[PBEsol] (101)-oriented alpha-cristobalite SiO2 with 4.9 Q3 Si-OH surface sites per nm², band of the bend of OH bonded to Si (mixed with the Si-O stretch of OH bonded to Si; motion of the slab's own bonds; the lower in wavenumber of 2 such; 2 modes per cell) at the reacting site before the step O-HfCl3* + Me2NNH2 → O-HfCl2(NHNMe2)* + HCl (earlier: HfCl4 binds at O-H and loses Cl as HCl), 1.6 nm² cell (remark: not checked against measurements; less sure, as it couples to atoms that were held; rough, from few k-points): infrared intensity per cell, sum of the two in-plane polarizations = 370 km/mol